r2SCAN with HSE06 band edges predicts that carbon at the arsenic position (CAs) in ZnGa₄As₄S in R3m (Wyckoff site 3a, x = 0, y = 0, z = 0.75) has a (1−/0) thermodynamic transition level above the valence band edge of 0.04 eV and a (1−/0) thermodynamic transition level below the conduction band edge of 1.39 eV.
r2SCAN with HSE06 band edges predicts that magnesium at the calcium position (MgCa) in CaP₂O₆ in Cc (Wyckoff site 4a, x = -0.0, y = 0.43, z = 0.51) has a (0/1+) thermodynamic transition level above the valence band edge of 1.38 eV, a (0/1+) thermodynamic transition level below the conduction band edge of 6.32 eV, a (2−/0) thermodynamic transition level above the valence band edge of 6.18 eV and a (2−/0) thermodynamic transition level below the conduction band edge of 1.52 eV.